DFT results

clean Si(111)-2×2 with adatoms, reaction H2O(g) → OH* + H* (dissociative adsorption; OH goes to the Si adatom and H to the Si rest atom) at an adatom and the nearest rest atom (bare Si and bare Si), 1.54 nm² cell
functional: RPBE//r²SCAN+rVV10
remark: r2SCAN+rVV10 missed its lab check on barriers
activation energy from the adsorbed state: 0.31 eV
transition-state energy relative to the separated reactants: 0.22 eV
reverse barrier: 2.25 eV

Ge(111) with each top-layer Ge atom bearing one H, reaction Ge-H* + SiMe3(NMe2) → Ge-SiMe3* + HNMe2 (ligand exchange on a hydrogen-ended surface), cell cross-section 1.25 nm² parallel to the surface
functional: rev-vdW-DF2//r²SCAN+rVV10
remark: not checked against measurements
activation energy from the adsorbed state: 0.99 eV
transition-state energy relative to the separated reactants: 0.59 eV
reverse reaction barrier relative to the adsorbed product state: 0.97 eV
overall kinetic barrier for reaction and desorption (largest cumulative climb between any state and a later one): 0.99 eV